DFT-r2SCAN run on Na2O6TeZn2 in No. 20 finished: density = 4.98 g/cm³, energy above competing phases = 10 meV/atom, cohesive energy = 3.81 eV/atom
DFT-r2SCAN run on Ge3Pr2Zn6 in No. 189 finished: density = 7.18 g/cm³, energy above competing phases = -18 meV/atom, states at Fermi level = 0.12 per eV per atom
DFT-r2SCAN run on Cu10Pd5Sn3 in No. 99 finished: density = 9.86 g/cm³, energy above competing phases = 73 meV/atom, cohesive energy = 4.01 eV/atom, states at Fermi level = 0.35 per eV per atom
DFT-r2SCAN run on BiFNiYb in No. 129 finished: density = 10.24 g/cm³, energy above competing phases = 108 meV/atom, cohesive energy = 4.09 eV/atom, states at Fermi level = 0.77 per eV per atom
DFT-r2SCAN run on Li2Be(CO3)2 in R3 finished: density = 2.22 g/cm³, cohesive energy = 5.48 eV/atom
DFT-r2SCAN run on CsLiNpSSe2 in No. 63 finished: density = 5.36 g/cm³, cohesive energy = 4.15 eV/atom
r2SCAN+U run on MnAlF5 in C2/c finished: density = 3.50 g/cm³, energy above competing phases = 12 meV/atom; vs experimental value: MnAlF5 (Ama2): density 3.52 g/cm³ (pycnometry)
DFT-r2SCAN run on orthorhombic CuGeO3 finished: density = 5.03 g/cm³, energy above competing phases = 31 meV/atom, cohesive energy = 4.62 eV/atom; vs experimental value: density 5.11 g/cm³
DFT-r2SCAN run on KO2Tl in No. 166 finished: density = 7.24 g/cm³
DFT-PBE run on I3Lu3SSe2 in No. 59 finished: density = 5.20 g/cm³, energy above competing phases = -1 meV/atom, cohesive energy = 4.42 eV/atom
DFT-r2SCAN run on BCoNb in No. 189, treated as non-magnetic finished: density = 8.31 g/cm³, cohesive energy = 6.28 eV/atom, states at Fermi level = 0.843 per eV per atom
r2SCAN+rVV10 run on BaO2·2H2O in Cmm2 finished: density = 3.86 g/cm³, energy above competing phases = 99 meV/atom, cohesive energy = 3.93 eV/atom